Calculated properties

Task: estimate the r2SCAN+SOC result for ZrGe2S5Te (Cm) (remark: doubtful: it includes the strain energy of another functional's geometry).
Answer: formation energy referenced to the P31m phases of Ge3S5Te and Zr3S5Te 45.46 meV per atom